First-principles data

HfO2 in Pca21, N on O's site next to interstitial H, charge +1, spin 1/2, on the O site with 3 Hf at a mean 2.10 Å, about C1 symmetry, nucleus: Hf with 6 O at 2.02 to 2.21 Å and 1 N at 2.49 Å, 2.49 Å from the atom with the most spin; HSE06 hybrid DFT (remark: this charge is never the stable one; the electron may be partly the host's own); net spin within the atom's Voronoi cell 0.024 electrons; p-orbital spin population in the atom's PAW sphere 0.004 electrons; atomic d spin population ρd (PAW sphere) 0.011 electrons
4H-SiC, Be_Si, 4H polytype, charge -1, spin 1/2, on the hexagonal site of Si, about Cs symmetry, nucleus: Si with 4 C at 1.86 to 1.90 Å, 1.86 Å from the atom with the most spin; HSE06 hybrid DFT; net spin within the atom's Voronoi cell 0.004 electrons; atomic s spin population ρs (PAW sphere) -0.003 electrons; p-orbital spin population in the atom's PAW sphere -0.007 electrons; atomic d spin population ρd (PAW sphere) 0.009 electrons